{"compound": "Ta5W2Mo2B2", "space_group": "Cmmm", "system": "(101) surface", "method": "r2SCAN", "γ_surf [J m-2]": 3.18}
{"compound": "AlF6KNa2", "space_group": "R3, #146", "system": "(0001) slab", "method": "r2SCAN", "remark": "perhaps lowered by a distortion", "γ_surf [J m-2]": 0.54}
{"compound": "O8V2W", "space_group": "Pmmn, #59", "system": "(001) slab", "method": "r2SCAN+rVV10", "γ_surf [J m-2]": 0.38}
{"compound": "Ir2Sb5As", "space_group": "C2/m", "system": "(001) surface", "method": "r2SCAN", "γ_surf [J m-2]": 1.00}
{"compound": "AlFeGa2", "space_group": "P-421m, #113", "system": "(112) slab, no spin", "method": "r2SCAN", "remark": "may be polar", "γ_surf [J m-2]": 1.72}
{"compound": "La2O3", "space_group": "R-3c, #167", "system": "(10-14) slab", "method": "r2SCAN", "γ_surf [J m-2]": 0.95}
{"compound": "K3CuSn4", "space_group": "Pmmn", "system": "(100) surface", "method": "r2SCAN", "γ_surf [J m-2]": 0.28}
{"compound": "AlCa3Sb3", "space_group": "Pnma, #62", "system": "(001) slab", "method": "r2SCAN", "γ_surf [J m-2]": 0.53}
{"compound": "B10S2Sc7", "space_group": "P-31m, #162", "system": "(0001) slab", "method": "r2SCAN", "γ_surf [J m-2]": 1.11}
{"compound": "CdGe8S", "space_group": "R3m, #160", "system": "(10-14) slab", "method": "r2SCAN", "γ_surf [J m-2]": 0.94}
{"compound": "alpha-cristobalite O2Si", "space_group": "P41212, #92", "system": "(101) slab", "method": "r2SCAN", "γ_surf [J m-2]": 0.94, "experiment": "O2Si (amorphous): mean surface energy = 0.259 J/m² (296 K, surface in air, HF solution calorimetry)"}
{"compound": "FeCo2Ni3Pt3", "space_group": "Imm2", "system": "(013) surface", "method": "r2SCAN", "γ_surf [J m-2]": 1.95}
{"compound": "Bi2Pb3Te6", "space_group": "Fddd, #70", "system": "(102) slab", "method": "r2SCAN+rVV10", "γ_surf [J m-2]": 0.37}
{"compound": "LuBO3", "space_group": "R-3c", "system": "(11-20) surface", "method": "r2SCAN", "γ_surf [J m-2]": 1.12}
{"compound": "CuK5O4", "space_group": "P212121, #19", "system": "(001) slab", "method": "r2SCAN+U", "remark": "perhaps lowered by a distortion", "γ_surf [J m-2]": 0.23}
{"compound": "AlBaO6TiY", "space_group": "Cm, #8", "system": "(20-1) slab", "method": "r2SCAN", "γ_surf [J m-2]": 1.27}
{"compound": "NiO6Pb2Te", "space_group": "C2/m, #12", "system": "(100) slab", "method": "r2SCAN", "γ_surf [J m-2]": 0.69}
{"compound": "Cd2HgSeTe2", "space_group": "Cmc21, #36", "system": "(100) slab", "method": "r2SCAN+rVV10", "γ_surf [J m-2]": 0.31}
{"compound": "AlF6La", "space_group": "R-3m, #166", "system": "(11-20) slab", "method": "r2SCAN", "γ_surf [J m-2]": 0.41}
{"compound": "In3Li2Sn3", "space_group": "P-3m1, #164", "system": "(01-11) slab", "method": "r2SCAN", "γ_surf [J m-2]": 0.50}
{"compound": "N2OSnZn2", "space_group": "I-4m2, #119", "system": "(101) slab", "method": "r2SCAN", "γ_surf [J m-2]": 1.60}
{"compound": "KLiLu2O4", "space_group": "P-3m1, #164", "system": "(01-12) slab", "method": "r2SCAN", "γ_surf [J m-2]": 0.74}
{"compound": "BiRh6Sn5", "space_group": "P31m, #157", "system": "(10-11) slab", "method": "r2SCAN", "γ_surf [J m-2]": 1.30}
{"compound": "Ba4P2Pd", "space_group": "I-42d, #122", "system": "(211) slab", "method": "r2SCAN+rVV10", "remark": "perhaps lowered by a distortion", "γ_surf [J m-2]": 0.67}